Within r²SCAN+rVV10, P63/mmc NbSe2(0001) on P63/mmc LiO(0001) (remark: this method failed a lab check: work of separation) is found to have an ideal work of separation of 0.63 J m⁻².
Ccce AuSn4(010) on Pm-3m NdCd(111) was studied in r²SCAN+rVV10, where its ideal work of separation equals 2.12 J m⁻², its shortest nearest-neighbour distance across the interface equals 2.82 angstrom and its work function difference (AuSn4 minus NdCd) equals 1.73 eV.
Within r²SCAN+rVV10, CdZnTe2(100) [zincblende (110)]/lutetium niobate (110) is found to have an ideal work of separation of 0.46 J m⁻², a shortest nearest-neighbour distance across the interface of 2.31 angstrom and an interfacial dipole of 1.06 eV.
Within r²SCAN+rVV10, indium monoselenide (0001) [P63/mmc]/scandium(III) telluride (001) is found to have an ideal work of separation of 0.23 J m⁻², a shortest nearest-neighbour distance across the interface of 3.20 angstrom and an interfacial dipole of -0.28 eV.